First-principles data

| crystal | symmetry | system | theory | remark | result |
|---|---|---|---|---|---|
| Ru(0001) (clean surface) | - | reaction nPrCOOH → C4H7O2* + H* (by C-H scission; nPrCOOH = butanoic acid), 1.01 nm² periodic slab, gas held at 10 Pa | transition-state theory on rev-vdW-DF2//r2SCAN+rVV10 | this method missed its lab check on sticking probabilities; assumes that the H is carried off | common logarithm of the net per-site reaction rate in s⁻¹ at 150 °C, competition from other reactions ignored 4.4; common logarithm of the net per-site reaction rate in s⁻¹ at 250 °C, competition from other reactions ignored 4.4; common logarithm of the net per-site reaction rate in s⁻¹ at 350 °C, competition from other reactions ignored 4.3; common logarithm of the net per-site reaction rate in s⁻¹ at 450 °C, competition from other reactions ignored 4.0 |
| amorphous ternary oxide containing gallium and zinc in a mole ratio of 1 to 1 | - | O vacancy holding one H (charge 0; as H on metal; the missing O was bonded to 1 Ga and 3 Zn; nearest metals Zn at 2.0 Å, Zn at 2.0 Å, Ga at 2.0 Å, Zn at 2.1 Å and Zn at 3.6 Å) | LAK on r2SCAN geometries | not checked against measurements; a learned potential made the glass; this form is never the stable one in HSE06 | rms EPR linewidth ΔB_rms (whole pattern, In, Ga and H hyperfine structure) 80.1 mT; standard deviation of the full EPR spectrum due to In, Ga and H hyperfine splittings excluding the largest-contributing nucleus 4.7 mT; spin participation ratio (as a fraction of a cell of about 160 atoms) 0.043 |
| layered hexagonal (held flat) Al0.67Sc0.33N with Ga on 16.7% of the cation sites | - | clamped to the wurtzite phase's (0001) plane at -1% biaxial strain, one quasi-random Al24Sc16Ga8N48 cell | r2SCAN+rVV10 | not checked against measurements | a lattice parameter 3.237 angstrom; c lattice parameter 4.632 angstrom |
| amorphous ternary oxide containing gallium and zinc in a mole ratio of 2 to 1 | - | Ga atom (neighbours O at 1.88, 1.93 and 1.97 Å; H at 1.84 Å; nearest metal Ga at 2.93 Å; 1.84 Å from the defect) with the most spin in its sphere at an O vacancy holding one H (charge 0; as H on metal; the missing O was bonded to 2 Ga and 2 Zn; nearest metals Ga at 1.9 Å, Zn at 2.1 Å, Ga at 2.1 Å, Zn at 3.2 Å and Ga at 3.2 Å) | LAK on r2SCAN geometries | a learned potential made the glass; this form is never the stable one in HSE06 | l = 0 component of the spin population in the atom's PAW augmentation sphere 0.121 electrons; p contribution to the atom's net spin in its projector augmented-wave (PAW) sphere 0.102 electrons; spin-up minus spin-down d occupation in the atom's PAW sphere 0.003 electrons |
| indium interstitial in methylated silica glass (SiCOH) with two methyls per three silicon atoms | - | cell average, taking the minimum-energy configuration from each cell | r2SCAN+rVV10 on r2SCAN geometries | not checked against measurements; the glass is a bond-switching model; inside a band | (+1/+2) charge transition level above the VBM -0.46 eV |
| hydroxylated (001) surface of monoclinic ZrO2, bearing 7.5 bridging OH groups per square nanometre | - | reaction O-H* + Zr(NMe2)4 → O-Zr(NMe2)3* + HNMe2 (first ligand exchange), lateral cell area of 1.07 nm² | ωB97M-V//r2SCAN+rVV10 | not checked against measurements | reaction energy from separated reactants to separated products, best site found -3.05 eV |
| amorphous HfO2 with 6.7×10¹⁴ OH/cm² | - | reaction O-[C3H9Si]* + Hf(NMe2)4 → O-Hf(NMe2)3* + [C3H9Si]NMe2 (Hf(NMe2)4 = tetrakis(dimethylamido)hafnium) at a full inhibitor layer of methoxytrimethylsilane (bound by SiMe3(OMe) + H* → SiC3H9* + CH4O; 2.5 per nm²), slab cell with a surface area of 1.19 nm² | r2SCAN+rVV10 | an unconfirmed saddle; one patch of a glass that a learned potential made; other bonds change too | reacting Si–N bond distance at the saddle point 2.38 angstrom; reacting Hf–O bond distance at the saddle point 2.24 angstrom; reacting Si–O bond distance at the saddle point 1.80 angstrom; reacting Hf–N bond distance at the saddle point 2.10 angstrom |
| gaseous CoI2⁻ | - | triplet, anion of: cobalt diiodide | ωB97X-D3(BJ) | - | charge on the Co atom from Hirshfeld population analysis (HPA) -0.11 e; Hirshfeld charge per I atom -0.45 e; Hirshfeld spin density on Co 1.94; Hirshfeld spin population on each I atom 0.03 |
| Zr9Ni11 | No. 87 | geometry optimized at the r²SCAN level | DFT-r2SCAN | - | areal ballistic conductance for transport normal to the (001) plane 0.288 ×10¹⁵ S/m²; areal ballistic conductance for transport normal to the (100) plane 0.299 ×10¹⁵ S/m²; areal ballistic conductance for transport normal to the (110) plane 0.299 ×10¹⁵ S/m²; areal ballistic conductance for transport normal to the (101) plane 0.294 ×10¹⁵ S/m²; areal ballistic conductance for transport normal to the (111) plane 0.294 ×10¹⁵ S/m² |
| amorphous SiOCN network in which 11% of the atoms are hydrogen (simulation cell Si40O40N18C10H14) | - | one Cl2 molecule | transition-state theory on PBE0-D3(BJ) on r2SCAN+rVV10 geometries | not checked against measurements; the glass is a bond-switching model; may hold only below about 10^4 Pa; for the intact gas, which may also react with the glass; may be too low, as a cell with no path isn't counted; uncertain by an order of magnitude or more; a real film may be far more permeable | median log10 gas permeability over 2 cells (mol·m⁻¹·s⁻¹·Pa⁻¹, dilute limit, 25 °C) -23.5 |
| Pt(111) (clean surface) | - | reaction [C2H4O]H* + MoO2Cl2 → [C2H4O]MoO2Cl* + HCl at a full inhibitor layer of ethanol (bound by EtOH → C2H5O* + ½ H2; 4.2 per nm²), less one molecule per cell,, slab cell with a surface area of 1.67 nm² | r2SCAN+rVV10 | not checked against measurements; a higher saddle may lie on the way; a lower path may exist; an unconfirmed saddle | ΔE‡ relative to the separated reactants 0.03 eV; activation energy from the adsorbed state 1.15 eV |
| CH2CH(CH2)O* → CH2CH(CH)O* + H* on Mo(111) | - | - | r2SCAN+rVV10//rev-vdW-DF2 | not checked against measurements | energy change of the surface reaction, each species adsorbed on its own -0.32 eV |